Q: What does DFT (r2SCAN) give for a free-standing (111) slab, 1.84 nm thick, of cubic CoSi2 (#225) (slab of 18 atomic layers cleaved to leave Si 0.77 Å above the underlying Co plane on each face, upper face carrying an ordered array of 8.2 F adatoms per nm²) (remark: partly reconstructed from the ideal cut)?
A: The geometry-optimised interlayer separation (layers 1 and 2 from the top) is 1.003 angstrom, the geometry-optimised interlayer separation (layers 2 and 3 from the top) is 0.273 angstrom and the geometry-optimised interlayer separation (layers 3 and 4 from the top) is 1.758 angstrom.